Calculated properties

Formula & Space group & System & observed & Theory & Result \\
\hline
MoCrB$_4$ & #156 & - & - & r²SCAN & volume 8.6 A^3/atom \\
HfTa$_2$C$_2$ & #166 & without spin polarization & - & r²SCAN & enthalpy of formation -0.86 eV/atom \\
Mo$_2$Sb$_3$P$_2$ & #25 & - & - & r2SCAN+rVV10 & enthalpy of formation -0.30 eV/atom \\
Mn$_2$HSBr & #107 & - & - & r2SCAN+rVV10 & volume 18.4 A^3/atom \\
Zn$_2$InAsN$_4$ & #31 & - & - & AFQMC on the volume (with the RPA's size correction) & B$_{AFQMC}$ 157 GPa; V$_0$ (AFQMC) 12.38 A^3/atom; relative change in cell volume on going from DFT to auxiliary-field QMC 0.3 % \\
Cr$_2$CoGa & #123 & - & Cr2CoGa (phase not stated): saturation magnetisation 0.0528 T (possibly incomplete atomic order) & r²SCAN & largest atomic magnetic moment 2.56 μ_B; saturation magnetization 0.00 T; absolute spin polarisation at the Fermi level 0.00 % \\
MgTa$_2$N$_4$ & #9 & - & - & r²SCAN & incompressibility 177 GPa \\
NaNi$_3$Al$_4$O$_{12}$ & #12 & - & - & r²SCAN & crystallographic density D$_x$ 3.98 g cm⁻³; cohesive energy (E$_{coh}$) 5.33 eV/atom \\
ZnAlCrO$_4$ & #74 & - & - & r2SCAN+U & largest atomic magnetic moment 2.43 μ_B; saturation magnetization 0.00 T; E(lowest non-FM order) − E(FM) -14 meV per magnetic atom \\
germanium oxide (GeO$_2$) & #205 & - & GeO2 (phase not stated): density 4.228 g/cm³ (given as specific gravity), cohesive energy 340.9 kcal/mol (atomization energy per formula unit) & r²SCAN & crystallographic density D$_x$ 6.72 g cm⁻³; energy relative to competing phases 238 meV per atom; cohesive energy (E$_{coh}$) 4.77 eV/atom \\
MnIrB & #62 & - & - & r²SCAN & largest atomic magnetic moment 3.58 μ_B; saturation magnetization 0.00 T; absolute spin polarisation at the Fermi level 0.00 %; E(lowest non-FM order) − E(FM) -172.8 meV per magnetic atom \\
VMnIn$_2$ & #123 & - & - & r²SCAN & theoretical E$_{gap}$ 0.00 eV \\
Cs$_2$MnInF$_6$ & #131 & - & - & r²SCAN & volume 18.5 A^3/atom \\
HfZrSn$_2$O$_6$ & #11 & - & - & r2SCAN+rVV10 & enthalpy of formation -2.65 eV/atom \\
NaLaFe2O6 & R32 & - & - & r²SCAN & crystallographic density D$_x$ 5.67 g cm⁻³; cohesive energy (E$_{coh}$) 5.28 eV/atom; DOS(E$_F$) 0.182 per eV per atom \\
Ti$_3$CrGe$_8$ & #21 & - & - & GGA-PBEsol & incompressibility 121 GPa \\